Calculations on Rb$_2$OsO$_2$F$_4$ (#12) (+0.75% shear strain between [010] and [100]) with PBEsol yield an energy relative to the unstrained structure of 0.043 meV/atom and a shear stress of 0.111 GPa.
Calculations on zinc blende gallium mononitride (-2% biaxial strain in the (110) plane) with Stillinger-Weber (force field) yield an energy relative to the unstrained structure of 11.37 meV/atom and an average in-plane stress (σ$_{xx}$ + σ$_{yy}$)/2 (tensile > 0) of -8.032 GPa.
Calculations on TiTa$_4$ (#166) (-3.6% biaxial strain in the (0001) plane) with EAM (force field) yield an energy relative to the unstrained structure of 45.62 meV/atom and an average in-plane stress (σ$_{xx}$ + σ$_{yy}$)/2 (tensile > 0) of -11.47 GPa.
Calculations on Al2BP3 (P3m1) (+3% uniaxial strain along [0001], other dimensions held) with r2SCAN yield an energy relative to the unstrained structure of 11.68 meV/atom and a uniaxial stress σ (positive in tension) of 6.987 GPa.
With HISS, we obtain for CdHg$_3$STe$_3$ (#38) (+1.6% biaxial strain in the (001) plane) (remark: doubtful: the k-mesh, or the interpolation on it, may be too coarse) an energy relative to the unstrained structure of 3.252 meV/atom and an average in-plane stress (σ$_{xx}$ + σ$_{yy}$)/2 (tensile > 0) of 0.944 GPa.
With PBEsol, we obtain for Ba$_4$Zr$_3$PbO$_{12}$ (#229) (+1.6% uniaxial strain along [111]) an energy relative to the unstrained structure of 2.324 meV/atom and a uniaxial stress σ (positive in tension) of 3.130 GPa.
With r2SCAN+rVV10, we obtain for Tl$_2$BaSn$_2$Te$_4$ (#12) (-1.5% uniaxial strain along [010]) an energy relative to the unstrained structure of 1.063 meV/atom and a uniaxial stress σ (positive in tension) of -0.643 GPa.
Calculations on carborundum (SiC) (#156) (+3% biaxial strain in the (11-20) plane, other dimensions held) with Tersoff (force field) yield an energy relative to the unstrained structure of 31.66 meV/atom and an average in-plane stress (σ$_{xx}$ + σ$_{yy}$)/2 (tensile > 0) of 15.70 GPa.
With PBEsol, we obtain for FeSi-type ruthenium monosilicide (+0.5% uniaxial strain along [110]) an energy relative to the unstrained structure of 0.300 meV/atom and a uniaxial stress σ (positive in tension) of 1.495 GPa.
Calculations on Br$_2$ICl (#12) (+1.5% biaxial strain in the (001) plane) with r2SCAN+D3(BJ) (remark: doubtful: it relaxed to a cell whose proportions differ from the given one's by over 8%) yield an energy relative to the unstrained structure of 0.702 meV/atom and an average in-plane stress (σ$_{xx}$ + σ$_{yy}$)/2 (tensile > 0) of 0.223 GPa.
With PET-OMat-S (machine-learned potential), we obtain for chalcopyrite-type CuPN$_2$ (+1.5% uniaxial strain along [110]) an energy relative to the unstrained structure of 1.463 meV/atom and a uniaxial stress σ (positive in tension) of 3.233 GPa.
With revTPSS, we obtain for InAl$_3$Sb$_2$P$_2$ (#156) (+1% uniaxial strain along [1-100]) an energy relative to the unstrained structure of 0.635 meV/atom and a uniaxial stress σ (positive in tension) of 0.854 GPa.
Calculations on Ge$_3$Si$_6$C (#8) (+1.5% uniaxial strain along [001]) with r2SCAN+rVV10 yield an energy relative to the unstrained structure of 2.722 meV/atom and a uniaxial stress σ (positive in tension) of 3.103 GPa.
With r2SCAN, we obtain for pyrite-type platinum dinitride (+2.4% biaxial strain in the (001) plane) an energy relative to the unstrained structure of 25.62 meV/atom and an average in-plane stress (σ$_{xx}$ + σ$_{yy}$)/2 (tensile > 0) of 17.11 GPa.
With optB88-vdW, we obtain for RbK2H2F (I4/mmm) ((001) biaxial strain, ε∥ = +1.5%, ε⊥ = 0) an energy relative to the unstrained structure of 1.200 meV/atom and an average in-plane stress (σ$_{xx}$ + σ$_{yy}$)/2 (tensile > 0) of 0.750 GPa.
With PBEsol, we obtain for SiGe (Amm2) (+4.5% shear strain between [100] and [001]) an energy relative to the unstrained structure of 9.125 meV/atom and a shear stress of 3.049 GPa.
With PET-OMat-S (machine-learned potential), we obtain for B19 TiAu (Pmma) (+1% biaxial strain in the (001) plane) an energy relative to the unstrained structure of 1.929 meV/atom and an average in-plane stress (σ$_{xx}$ + σ$_{yy}$)/2 (tensile > 0) of 1.807 GPa.
Calculations on C (Fd-3m) (+1.2% uniaxial strain along [111]) with MS0 yield an energy relative to the unstrained structure of 2.975 meV/atom and a uniaxial stress σ (positive in tension) of 14.71 GPa.
With PET-MAD-S 1.6 (machine-learned potential), we obtain for Ga$_2$PSb (#160) (+2.4% uniaxial strain along [0001], other dimensions held) an energy relative to the unstrained structure of 5.491 meV/atom and a uniaxial stress σ (positive in tension) of 2.939 GPa.
Calculations on Cd$_3$HgZn$_2$Te$_6$ (#8) (+2% biaxial strain in the (100) plane) with r2SCAN yield an energy relative to the unstrained structure of 3.679 meV/atom and an average in-plane stress (σ$_{xx}$ + σ$_{yy}$)/2 (tensile > 0) of 0.879 GPa.
Calculations on AuGeTe$_4$ (#12) (-1.2% biaxial strain in the (010) plane) with MACE-MPA-0 (machine-learned potential) yield an energy relative to the unstrained structure of 1.841 meV/atom and an average in-plane stress (σ$_{xx}$ + σ$_{yy}$)/2 (tensile > 0) of -0.285 GPa.
Calculations on InAl$_3$P$_3$Sb (#25) (+3% biaxial strain in the (001) plane) with PET-OMAD-S (machine-learned potential) yield an energy relative to the unstrained structure of 11.07 meV/atom and an average in-plane stress (σ$_{xx}$ + σ$_{yy}$)/2 (tensile > 0) of 2.484 GPa.
Calculations on zinc blende beryllium selenide (-1.6% biaxial strain in the (110) plane) with PBEsol yield an energy relative to the unstrained structure of 5.403 meV/atom and an average in-plane stress (σ$_{xx}$ + σ$_{yy}$)/2 (tensile > 0) of -2.990 GPa.
Calculations on GaAlN$_2$ (#166) (+3% shear strain between [0001] and [1-100]) with r2SCAN yield an energy relative to the unstrained structure of 3.900 meV/atom and a shear stress of 4.713 GPa.